compound  symmetry  system  theory  remark  result
(0001) Cu3In surface  P63/mmc, No. 194  10.7 Å film  HSE06 hybrid DFT  doubtful: it includes the strain energy of another functional's geometry  specific surface energy 1.01 J m-2
YPd9In2  P4/mmm, No. 123  neutral nitrogen interstitial (N_i), 24-atom cell, from the pure elements  DFT (PBEsol)  -  defect formation enthalpy ΔH_f 1.04 eV